HSE06+D3(BJ) run on PtZr₂S₆ (P3̄m1, no. 164), neutral Pt vacancy (V_Pt), 36 atoms/cell finished: computed width of the largest electronic gap close to EF = 0.969 eV, computed highest occupied to lowest unoccupied eigenvalue gap = 0.969 eV
HSE12 run on GaPdBa (P2₁3, no. 198), (001) surface plane, 10.2-Å-thick slab finished: work function = 2.78 eV
DFT (r2SCAN) run on Ru₃Nb₂Y (P4/mmm, no. 123), neutral Ru antisite on the Nb site (Ru_Nb), 24-atom host supercell, chemical potentials taken from the elemental phases finished: defect formation energy = 1.89 eV
PET-OMAD-S+D3(BJ) (machine-learned potential) run on Ag2In2SeTe3 (C2) finished: formation energy = -0.14 eV per atom